First-principles data

r2SCAN+U run on Ba1 Cr2 La2 O7 (I4/mmm, No. 139), at a temperature of 300 K finished: frequency below which heat is carried (50%) = 61 cm-1, frequency below which heat is carried (90%) = 257 cm-1
r2SCAN+rVV10 run on Ca3Cu2O4Br2 (I4/mmm), at 600 K finished: frequency below which heat is carried (50%) = 103 cm-1, frequency below which heat is carried (90%) = 415 cm-1
r2SCAN meta-GGA run on FeCo2B (Pnma), at 600 K finished: frequency below which heat is carried (50%) = 98 cm-1, frequency below which heat is carried (90%) = 210 cm-1
r2SCAN+U run on Co1 Mg1 O4 Sn1 (Imma, No. 74), at a temperature of 300 K finished: frequency below which heat is carried (50%) = 64 cm-1, frequency below which heat is carried (90%) = 144 cm-1
r2SCAN+rVV10 run on Al1 Ba1 Ga1 Se4 (P4/nbm, No. 125), at a temperature of 300 K finished: frequency below which heat is carried (50%) = 41 cm-1, frequency below which heat is carried (90%) = 130 cm-1
r2SCAN meta-GGA run on As1 Er1 Se1 (Pnma, No. 62), at a temperature of 600 K finished: frequency below which heat is carried (50%) = 76 cm-1, frequency below which heat is carried (90%) = 142 cm-1
r2SCAN+U run on Ni2Si(P2O7)2 (C2/c), at 600 K finished: frequency below which heat is carried (50%) = 66 cm-1, frequency below which heat is carried (90%) = 438 cm-1
r2SCAN+U run on CoMn2O4 (I41/amd), at 600 K finished: frequency below which heat is carried (50%) = 76 cm-1, frequency below which heat is carried (90%) = 261 cm-1
r2SCAN+rVV10 run on In1 Sn1 Te1 (R-3m, No. 166), at a temperature of 300 K finished: frequency below which heat is carried (50%) = 28 cm-1, frequency below which heat is carried (90%) = 55 cm-1
r2SCAN+rVV10 run on AlSbO3 (R-3), at 300 K finished: frequency below which heat is carried (50%) = 52 cm-1, frequency below which heat is carried (90%) = 190 cm-1
r2SCAN+rVV10 run on Ba4 S3 Te1 (Cmmm, No. 65), at a temperature of 300 K finished: frequency below which heat is carried (50%) = 33 cm-1, frequency below which heat is carried (90%) = 84 cm-1
r2SCAN meta-GGA run on magnesium orthostannate (Mg2SnO4) (P4_122, No. 91), at a temperature of 300 K finished: frequency below which heat is carried (50%) = 65 cm-1, frequency below which heat is carried (90%) = 116 cm-1